Computed values

bare C54-TiSi2(001), recoil ejection of Si from the surface, kick along the outward normal to the Si atom, which has 4 Si-Ti and 3 Si-Si bonds to the surface and is outermost, 1.57 nm² cell at 0 K, one trajectory after a recoil of 5.949 eV
functional: r2SCAN molecular dynamics
surface-normal KE of Si (t = 80.44 fs): 0.83 eV
surface-normal KE of Si (t = 107.01 fs): 0.45 eV
surface-normal KE of Si (t = 138.81 fs): 0.25 eV